DFT results

When an In atom (bonded to 5 O; 3.89 Å from the defect) at an O vacancy (charge 0; the missing O was bonded to 1 Ga and 2 Zn; nearest metals Zn at 1.7 Å, Ga at 1.9 Å, Zn at 2.5 Å, Zn at 3.3 Å and Ga at 3.8 Å) in underdense amorphous InGaZnO4 of density 5.53 g/cm³ is calculated with r2SCAN (remark: such values missed their lab check, which had only other elements; a learned potential made the glass; it may ionize in a larger cell), the quadrupole coupling C_Q of ¹¹⁵In is -222 MHz and the field-gradient asymmetry η is 0.35.